Simulation summary

Al4CoRhRu2(11-20) surface (R3m, #160), slab thickness = 6.2 Å
functional: LDA
work function: 4.96 eV

CaNbRh2, (110) film, about 9 Å thick (on the ordered crystal's own axes)
functional: HISS
work function: 3.71 eV

Ru2V5(100) surface (C2/m, #12), slab thickness = 9.3 Å
functional: r²SCAN
work function: 3.99 eV

HfSe8TaTi2 (Cm, #8), two-dimensional crystal, 1L
functional: rVV10
work function: 5.22 eV

AuCa2Pt(110) surface (P4/mmm, #123), slab thickness = 7.4 Å
functional: optB88-vdW
work function: 3.42 eV

Ge2MnZr(100) surface (P4/nmm, #129), slab thickness = 11.2 Å
functional: r²SCAN+rVV10
work function: 4.37 eV

Mn3Ni2 (P4/mmm), (101) surface, 10.8 Å film
functional: GGA-PBEsol
remark: doubtful
work function: 4.23 eV

CrHf2N3(001) surface (I4/mmm, #139), slab thickness = 6.6 Å
functional: r²SCAN+rVV10
work function: 2.41 eV

As4CaCu8(101) surface (I4/m, #87), slab thickness = 3.6 Å
functional: r²SCAN+rVV10
work function: 4.66 eV

Y3Ag8 (C2/m), (110) surface, 7.6 Å film
functional: HISS
remark: doubtful: the cells may differ in a second way, such as a distortion that only some of them made, so their differences needn't come from the stated change
work function: 3.71 eV

nickel selenide, film, in (110) orientation,, thickness of about 9 Å, with substitution of the outermost Se by S
functional: BLYP
work function: 4.49 eV

Bi2Sb2Sc2Te9, neutral Sb on the Te site (SbTe) (site 8 of 9) in a sheet, 30-atom simulation cell
functional: r²SCAN
remark: doubtful
work function: 5.38 eV

C2CrTaV(11-20) surface (R3m, #160), slab thickness = 4.5 Å
functional: HISS
work function: 3.80 eV

Al2HfSc4(0001) surface (R-3m, #166), slab thickness = 21.8 Å
functional: r²SCAN
work function: 2.90 eV

BiF2Sr2(101) surface (I4/mmm, #139), slab thickness = 11.6 Å
functional: r²SCAN+SOC
work function: 1.79 eV

N4YZr4(001) surface (I4/m, #87), slab thickness = 6.8 Å
functional: GGA-PBEsol
work function: 2.38 eV

L12 FeNi3(311) surface (Pm-3m, #221), slab thickness = 4.2 Å
functional: optPBE-vdW
work function: 4.90 eV

TaW (P-1), (010) surface, 10.5 Å film
functional: HSE
work function: 4.14 eV

CaIn2Pd, film, in (001) orientation,, thickness of about 8 Å, with substitution of the outermost In by Sn
functional: HSE
work function: 4.27 eV

In3S2Se2(010) surface (C2/m, #12), slab thickness = 5.8 Å
functional: r²SCAN
work function: 5.56 eV

Bi2RhY(100) surface (P4/nmm, #129), slab thickness = 9.0 Å
functional: BEEF-vdW
work function: 4.01 eV

TiNbSi4 (C2/m), (110) surface, 10.2 Å film
functional: HSE
work function: 3.57 eV

Ir5Pt(110) surface (P4/mmm, #123), slab thickness = 3.8 Å
functional: r²SCAN
work function: 5.85 eV

As3B2In2Sb(010) surface (Cm, #8), slab thickness = 5.6 Å
functional: optB88-vdW
work function: 4.94 eV

Pt4SSe4Te3 (Pm), sheet, 2 layers
functional: LDA
remark: doubtful
work function: 4.75 eV

Ga3Mg2Pd(10-10) surface (P63/mmc, #194), slab thickness = 13.6 Å
functional: GAM
work function: 3.69 eV

ordered LaIn0.5Ga0.5(110) surface (Fm-3m, #225), slab thickness = 8.1 Å
functional: r²SCAN+D3(BJ)-ATM
work function: 3.38 eV

Mo6Nb(10-11) surface (R-3m, #166), slab thickness = 7.6 Å
functional: GGA-PBEsol
work function: 4.13 eV

TiNb7 (I4/mmm), (100) surface, 4.6 Å film
functional: AM05
work function: 3.98 eV

YCo4Sn2Ge4 (I-42m), (001) surface, 8.3 Å film
functional: r²SCAN
work function: 4.89 eV

GeNTi2(11-20) surface (R-3m, #166), slab thickness = 9.0 Å
functional: vdW-DF2
work function: 3.87 eV

In7GaSe5S3, Sn substituting for In (site 1 of 7) in a sheet, 1 in 14
functional: r²SCAN
remark: doubtful
work function: 4.47 eV